When a slab model of the orthorhombic Pca21 ZrO₂ (100) surface (free-standing, 6 cation layers) (c-axis polarization, clean 1×2 cell, 1 substitutional Nb on Zr and 1 substitutional N on O per 51 Å² cell, dopants in the surface layer of cations) is calculated with r2SCAN on r2SCAN+rVV10 geometries (remark: the same calculation in r2SCAN+rVV10 missed its lab check; the doped film is only metastable with the dopants in the middle), the segregation energy from the film center, negative if favorable is -0.686 eV per Nb.